DFT results

K₄Hf₅O₁₂(101̄2) (No. 164) by r2SCAN+rVV10 -> E_surf 1.2 J/m²
Ru₂Si(210) (No. 62) by r2SCAN -> E_surf 2.3 J/m²
CuHg₂AlS₄(001) (No. 121) by r2SCAN+rVV10 (remark: may be polar) -> E_surf 1.4 J/m²
Pt5B2 (C2/c), (312) surface by r2SCAN+rVV10 -> E_surf 1.9 J/m²
Fe₈Ni(001) (No. 12) by r2SCAN -> E_surf 2.6 J/m²
Ta₅Te₂(001) (No. 139) by r2SCAN+rVV10 -> E_surf 0.3 J/m²
Zr5ZnSb3 (P63/mcm), (21-30) surface by r2SCAN -> E_surf 1.4 J/m²
Ba₅Bi₅O₁₃(113) (No. 5) by r2SCAN (remark: may be polar) -> E_surf 0.5 J/m²